First-principles data

With DFT (r2SCAN), we obtain for B on Ga's site next to a vacancy of Ga in wurtzite GaN (space group P63mc) (charge -2, C1 symmetry, local vibrational mode: the highest of 5 found about its light atoms) (remark: the defect has a further local mode, which wasn't calculated) a mode kinetic energy fraction on the defect B of 0.48, a fraction of the mode's kinetic energy on one N atom 1.59 Å from the defect B atom of 0.18, a fraction of the mode's kinetic energy on one N atom 1.66 Å from the defect B atom of 0.06, a fraction of the mode's kinetic energy on one N atom 1.67 Å from the defect B atom of 0.05, a fraction of the mode's kinetic energy on one N atom 1.65 Å from the defect B atom of 0.04 and a vibration angle of the defect's B atom with respect to the c-axis of 67 deg.

Calculations on the H–vacancy complex (H$_\text{i}$–V$_\text{S}$) in 2H-moly disulfide (2H polytype, at the measured lattice, charge -1, C3v symmetry, local vibrational mode: the highest of 2) with DFT (r2SCAN) yield a mode kinetic energy fraction on the defect H of 0.99 and a vibration angle of the defect's H atom with respect to the c-axis of 1 deg.